Computed values

PBE+D3(BJ) gives Sb4S4BrI3 (#6) (+0.5% uniaxial strain along [001]) a hole mass (harmonic mean over directions) of 1.067 m_e, an energy relative to the unstrained cell of 0.042 meV/atom and a uniaxial stress, positive in tension of 0.122 GPa.

DFT (PBEsol) gives Ba3SrHf2O8 (#38) a hole mass (harmonic mean over directions) of 1.562 m_e.

DFT (LDA) gives CdS (P63mc) (+0.5% biaxial strain in the (10-10) plane) a hole mass (harmonic mean over directions) of 0.258 m_e, an energy relative to the unstrained cell of 0.323 meV/atom and a mean in-plane stress, positive in tension of 0.424 GPa. As measured, unstrained CdS (wurtzite, zincblende) has a hole mass of 0.8 m_e (300 K).

PBE+D3(BJ) predicts that MgSbSe3 (R-3) has a hole mass (harmonic mean over directions) of 0.914 m_e.